Ag2HgSnTe4 (I-42m), (001) surface by r²SCAN+rVV10 -> E_surf 0.31 J/m2
RbTl₃O₅ (No. 62) by r²SCANh -> ΔE_f -0.91 eV/atom
MgCd₂S₃ (No. 36) by r²SCANh -> electronic dielectric constant 4.57, lowest zone-centre optical mode frequency 50 1/cm, wavenumber of the highest vibrational mode at the Brillouin zone center with TO–LO splitting 381 1/cm
CuCdAlTe₃ (No. 8) by Boltzmann equation in r²SCAN -> r2SCAN Boltzmann-transport lattice thermal conductivity anisotropy (highest/lowest direction) at 300 K 1.28, lowest directional κ_L at 300 K (r2SCAN, phonon BTE) 4.89 W/m·K, mean relative phonon linewidth at 300 K (r2SCAN) 1.5 %, BTE-calculated mean phonon thermal conductivity κ_ph at 300 K using the r²SCAN functional 5.42 W/m·K
Co₃N (101̄0) surface (No. 182) by r²SCAN -> E_surf 1.81 J/m2
Na₂SrCl₄ (No. 63) by r²SCAN -> r2SCAN electronic dielectric constant 2.60
SrZnSbF (No. 129) by r²SCAN -> κ_L along a at 300 K (BTE, r2SCAN) 3.16 W/m·K, component of the lattice thermal conductivity tensor along b at 300 K (DFT-r2SCAN, BTE) 3.16 W/m·K, lattice contribution to the c-axis thermal conductivity at 300 K from Boltzmann transport theory at the r2SCAN level 1.25 W/m·K, thermal-conductivity-weighted median phonon mean free path at 300 K from r2SCAN BTE calculations 12.4 nm, average LTC at 300 K excluding isotope scattering, from r2SCAN Boltzmann transport calculations 2.53 W/m·K, Γ_4ph/Γ_total of heat-carrying phonons at 300 K (r2SCAN, BTE) 12.2 %
AgInTeSe (No. 24) by r²SCAN+rVV10 -> magnetic moment per atom 0.00 μB/atom
MgTi₄N₂ (021) surface (No. 63) by r²SCAN -> E_surf 1.67 J/m2
Ca3UO6 (P21/c) by HSE06 -> calculated E_g^dir 4.19 eV, calculated E_g^SOC 3.87 eV, density 5.35 g/cm³, E_hull (compound itself excluded from the hull) 37 meV per atom
Er₂GaS (No. 63) by HSE06 (remark: 4f levels left out) -> calculated band gap 0.00 eV
AuSe2 (P21/m) by Boltzmann equation in the hybrid HSE06+D3 (remark: relaxed again to an a axis 10% shorter than its try's) -> proportion of lattice thermal conductivity due to interband phonon tunnelling at 300 K (Boltzmann transport, HSE06) 4.34 %, mean relative phonon linewidth at 300 K (BTE, HSE06) 1.53 %
CaFe₂Si₂ (No. 139) by revTPSS -> highest magnetic moment on any atom 1.07 μB, magnetization 0.32 T, absolute DOS spin polarization at E_F 53 %, magnetic energy difference ΔE = E_other − E_FM (lowest-energy other order) 11 meV per magnetic atom
Pa₃Ni₄Si₄ (No. 71) by r²SCAN -> volume per atom 16.3 Å³/atom
Mg₂HgTe₃ (No. 9) by derived from AMSET without the carriers' screening of phonons (r²SCAN's bands fitted to HSE06's, with spin-orbit coupling), and from the phonons' Boltzmann equation (r²SCAN+rVV10) -> maximum p-type thermoelectric figure of merit at 600 K (κ_L scaled from 300 K) 0.666
MgSiAsP (No. 24) by r²SCAN -> volume per atom 22.0 Å³/atom
ScSbTe₃ (No. 62) by HSE06, with r²SCAN's spin-orbit correction -> calculated bandgap of the photodiode absorber 0.93 eV
Ca2Pd2Bi (Fdd2), (130) surface by r²SCAN -> E_vac − E_F 3.39 eV
TaSi (Pnma) by r²SCAN -> G 103 GPa, elastic modulus (E) 266 GPa
wurtzite-stannite Cu₂CdGeS₄ (No. 31) by r²SCAN -> electronic dielectric constant 7.85, lowest zone-centre optical mode frequency 49 1/cm, wavenumber of the highest vibrational mode at the Brillouin zone center with TO–LO splitting 395 1/cm, average polar-mode frequency ⟨ω⟩ 148 1/cm
Ta₃GaC₂ (101̄1) surface (No. 194) by r²SCAN -> E_surf 2.39 J/m2
Ca₃Rh₂Bi₃ (No. 63), gap: HSE06 by Meep, on PBEsol -> mask ΔBF between two pitches 9.5 nm, contrast for dense lines and spaces on the mask 93.2 %
NaB6 (Pm-3m), wavelength: 1240, thickness: 10 by r²SCAN -> difference in reflectivity between polarization directions at a wavelength of 1240 nm 0 points
BiIn3S6 (P21/m) by HSE06, with r²SCAN's spin-orbit correction -> calculated bandgap of the photodiode absorber 2.01 eV